Si: the Si(001) surface with 3 Ge added, structure 6394f3 was studied in PBEsol, where its energy from the start equals -0.36 eV.